Q: What does PET-MAD-S 1.6+D3(BJ) (machine-learned potential) give for CuGa2AsS2 (I-4m2) (+2% uniaxial strain along [100])?
A: The E_strained − E_unstrained is 2.247 meV/atom and the uniaxial tensile stress (negative in compression) is 1.876 GPa.

Q: What does rVV10 give for Sb2S2Se (R-3m, no. 166) (-1.5% biaxial strain in the (0001) plane) (remark: doubtful)?
A: The E_strained − E_unstrained is 3.552 meV/atom.

Task: estimate the r2SCAN result for Cs2GeCl5I (I4mm, no. 107) (+0.75% biaxial strain in the (110) plane).
Answer: E_strained − E_unstrained 0.203 meV/atom and mean in-plane normal stress in the tension-positive convention 0.129 GPa

Q: What does LDA give for tellurium disulfide (R-3m, no. 166) (+3.6% uniaxial strain along [11-20])?
A: The E_strained − E_unstrained is 7.280 meV/atom and the uniaxial tensile stress (negative in compression) is 2.592 GPa.